At the HSE level, a Ge dangling bond (backed by two Ge and one Si) with N in place of the Ge near the interface of SiO2 on relaxed Si0.25Ge0.75(001) (0.5 Å into the Si0.25Ge0.75 from interface 2) (remark: one site in one model; shallow levels aren't counted) shows a stable charge state q for E$_{F}$ anywhere in the Si$_{0.25}$Ge$_{0.75}$ band gap of 0.00 e.